Calculated properties

triclinic GeNb2Te4 [P-1] / r²SCAN+rVV10 / atomic volume: 26.4 Å³ per atom